First-principles data

[r2SCAN meta-GGA] TiSe2, sheet: work function = 5.43 eV
[r2SCAN meta-GGA] LaTe3, 2D form: work function = 5.73 eV
[WC] VHfS2Se2, 2D form (remark: doubtful): work function = 5.41 eV
[DFT (PBEsol)] HfSn3Se8, 2D form, biaxial in-plane strain ε = -2%: work function = 5.62 eV
[HSE06 hybrid DFT] TiSiTe, 2D form (remark: doubtful: this k-mesh is coarse for a metal): work function = 4.87 eV
[DFT (PBE)] HfZrTaS6, 2D form: work function = 5.21 eV
[DFT-LDA] Sn4S5Te2Se, 2D form, biaxial in-plane strain ε = -0.5% (remark: doubtful): work function = 5.10 eV
[DFT (PBEsol)] Hf3SnS8, 2D form: work function = 6.63 eV
[DFT (PBEsol)] TiVTe4, 2D form: work function = 4.77 eV
[DFT (PBE)] ordered TiS0.5Se1.5, 2D form: work function = 5.45 eV
[DFT (PBE)] ZrCl, 2D form, biaxial in-plane strain ε = +1.6%: work function = 3.76 eV
[DFT-LDA] GeSb2Se4, sheet, +1.5% biaxial strain in its plane (remark: doubtful): work function = 5.83 eV
[DFT (PBEsol)] CuPbO2, sheet (remark: doubtful): work function = 5.35 eV
[DFT (PBEsol)] Nb2CO2, 2D form, biaxial in-plane strain ε = -2%: work function = 5.85 eV
[PBEsol+D3(BJ)] In2Te3, 2D form, biaxial in-plane strain ε = -1%: work function = 5.10 eV
[PBE+D3(BJ)] TiPt2Se3S3, 2D form, at the lattice parameters of SnPt2Se3S3 (remark: doubtful): work function = 5.32 eV
[DFT (PBE)] Hf2TiSe3Te3, 2D form: work function = 4.92 eV
[DFT (PBE)] Nb3WS4Se4, 2D form, uniaxially strained in-plane by +1%, normal to a shortest lattice vector (remark: doubtful): work function = 5.49 eV
[DFT-LDA] InSbSeTe2, 2D form, at the lattice parameters of BiSbSeTe2 (remark: doubtful): work function = 5.19 eV
[DFT-LDA] GeBi2S4, 2D form, at the lattice parameters of GeBi2Se4 (remark: doubtful): work function = 6.33 eV
[HSE06 hybrid DFT] ZrVSe2Te2, sheet, +1.6% biaxial strain in its plane (remark: doubtful: this k-mesh is coarse for a metal): work function = 5.51 eV
[DFT (PBE)] NbWS4, 2D form, uniaxially strained in-plane by -1%, normal to a shortest lattice vector: work function = 5.87 eV
[DFT (PBE)] YCI, 2D form, +2% uniaxial strain along the shortest lattice vector: work function = 4.39 eV
[PBE+D3(BJ)] In2GaSe4, sheet (remark: doubtful): work function = 4.08 eV